{"compound": "Ca₃Cd₂Pt₄Y", "space_group": "#5", "method": "PET-OMAD-S (machine-learned potential)", "G_VRH [GPa]": 31.47, "VRH-averaged elastic modulus E [GPa]": 84.18, "maximum zone-centre phonon frequency ω_max of the modelled cell [cm-1]": 224.2, "Ca₂Pt₂Cd–Y₂Pt₂Cd mixing energy (Immm endmembers as reference) [meV per atom]": -3.507, "Hill-averaged Poisson ratio": 0.337, "vL (polycrystal) [km/s]": 3.701}
{"compound": "GaHLiSb", "space_group": "#156", "method": "HSE06", "calculated band gap Eg [eV]": 1.25}
{"compound": "Pb4CGe3", "space_group": "P-4m2", "method": "MS2", "remark": "doubtful: it includes the strain energy of another functional's geometry", "formation energy from the elements [eV atom⁻¹]": 0.71}
{"compound": "F₃HLu₄O₄", "space_group": "#6", "method": "r²SCAN", "remark": "doubtful", "CBM effective mass [m_0]": 1.39}
{"compound": "Cu₄LaPd", "space_group": "#216", "method": "GGA-PBEsol", "directionally averaged bare plasma frequency [eV]": 4.154, "ρ × λ (directional average) [10⁻¹⁶ Ω m²]": 12.38, "Hill-averaged Poisson ratio": 0.337, "vL (polycrystal) [km/s]": 4.463, "S-wave velocity of the polycrystalline material [km/s]": 2.213, "Debye temperature from elastic constants [K]": 300.0}
{"compound": "AuTlBr4", "space_group": "C2/m", "system": "-0.75% biaxial strain in the (010) plane", "method": "LDA", "total energy per atom referenced to zero strain [meV per atom]": 0.395, "mean in-plane normal stress in the tension-positive convention [GPa]": -0.293}
{"compound": "S₂Sb₂Se", "space_group": "#166", "system": "-2.25% (0001) biaxial strain", "method": "HSE06+D3", "lowest optical phonon frequency at Γ (imaginary shown as negative) [cm-1]": 57.58}
{"compound": "CdPt₅", "space_group": "#12", "system": "lattice fixed to that of Pt₅Zn", "method": "MACE-MPA-0 (machine-learned potential)", "remark": "without LO-TO splitting", "ω_max(Γ) [cm-1]": 215}